Q: What does rVV10 give for MoS2Se2W (Cm, monoclinic) ([001] axis strained uniaxially by +2.4%)?
A: The directional harmonic mean hole mass ⟨1/mh*⟩⁻¹ is 0.707 m_0.